RPBE//rev-vdW-DF2 predicts that the reaction HI* → H* + I* on Mo(110) precovered with 2.3 acac per nm² (1.75 nm² cell, acac: acetylacetonate) (remark: the layer has a lower arrangement that the search missed; the clean surface was searched harder than the layer; the saddle is mainly another motion than the bond's breaking; the clean surface's cell may differ in width; the clean surface's value is doubtful) has a ΔETS relative to the clean surface (gas-phase reference for both) of 1.16 eV.
optB88-vdW//rev-vdW-DF2 predicts that Si2H6 decomposition (Si2H6* → 2 SiH3*) on Si-terminated Mo3Si(110) predosed with 3.7 N(CH3)2 per nm² (1.35 nm² cell) (remark: the same calculation in rev-vdW-DF2 missed its lab check on clean surfaces' barriers; the layer rearranges into a higher form than its reference, and a lower one may exist; the search may have missed a lower arrangement of the layer; the clean surface's value is doubtful) has a ΔETS relative to the clean surface (gas-phase reference for both) of 0.26 eV.
rev-vdW-DF2 gives the reaction RuCl4* → RuCl3* + Cl* on Ru/Si-terminated CsCl-type RuSi(110) precovered with 4.1 N(CH3)2 per nm² (0.97 nm² cell) (remark: this method missed its lab check on clean surfaces' barriers; the saddle has no imaginary mode on a rigid slab; the surface itself rearranges; the layer rearranges into a higher form than its reference, and a lower one may exist) a ΔETS relative to the clean surface (gas-phase reference for both) of 2.80 eV.
RPBE//rev-vdW-DF2 predicts that the reaction Ru(EtCp)2* → Ru(cyclo[C(CHCH3)CHCHCHCH])(EtCp)* + H* on Al-terminated RuAl(100) precovered with 6.2 CH3 per nm² (1.61 nm² cell) (remark: it binds differently on the clean surface) has a ΔETS relative to the clean surface (gas-phase reference for both) of 1.13 eV.
optB88-vdW//rev-vdW-DF2 predicts that the elementary step SiH2Cl2* → SiHCl2* + H* on the Si termination of TaSi2(10-12) at 9.2 nm⁻² Cl precoverage (1.53 nm² cell) (remark: the same calculation in rev-vdW-DF2 missed its lab check on clean surfaces' barriers; the layer has a lower arrangement that the search missed; the barrier may be too high, as the path starts above the reactants' lowest state; the surface itself rearranges; counts from the reactant's rearranged layer; the top may be too high, as its layer is in a higher form than the reactant's; may include a further rebuilding of the surface; the layer is metastable; it binds differently on the clean surface) has a ΔETS relative to the clean surface (gas-phase reference for both) of 2.77 eV.
RPBE//rev-vdW-DF2 predicts that the reaction Ru(cymene)(chd)* → Ru(cyclo[CH2CHCHCHCHCH])(cymene)* + H* on Ru(10-15) precovered with 5.9 CO per nm² (1.69 nm² cell, chd: 1,3-cyclohexadiene, cymene: p-cymene) (remark: the barrier may be too high, as the path starts above the reactants' lowest state) has a ΔETS relative to the clean surface (gas-phase reference for both) of 3.71 eV.
r2SCAN+rVV10//rev-vdW-DF2 predicts that the reaction TiF4* → TiF3* + F* on Al-terminated Al3Ti(110) precovered with 5.7 C2H5 per nm² (1.4 nm² cell) (remark: the same calculation in rev-vdW-DF2 missed its lab check on clean surfaces' barriers; the barrier may be too high, as the path starts above the reactants' lowest state; the saddle has no imaginary mode on a rigid slab; the layer rearranges into a higher form than its reference, and a lower one may exist) has a ΔETS relative to the clean surface (gas-phase reference for both) of 1.03 eV.
optB88-vdW//rev-vdW-DF2 gives the SiH4* → SiH3* + H* elementary reaction on Si-terminated PtSi ((011) facet, axes b < a < c) with an Pt precoverage of 17.7 per nm² (1.58 nm² cell) (remark: the same calculation in rev-vdW-DF2 missed its lab check on clean surfaces' barriers; the saddle has no imaginary mode on a rigid slab; it binds differently on the clean surface) a ΔETS relative to the clean surface (gas-phase reference for both) of -0.41 eV.